First-principles data

| formula | case | functional | min. Ti-Al interatomic distance, d$_{min}$ [Å] | min. Ti-Sc interatomic distance, d$_{min}$ [Å] | titanium solute charge by Bader partitioning [e] | Δδ$_n$ (normal expansion, relative to clean GB) [Å] |
|---|---|---|---|---|---|---|
| titanium substituting for Sc at the Σ11 (113)[1$\bar{1}$0] symmetric tilt grain boundary in L1₂ Al$_3$Sc | 0.9 solute atoms per nm² | r²SCAN | 2.72 | 2.94 | 0.78 | -0.03 |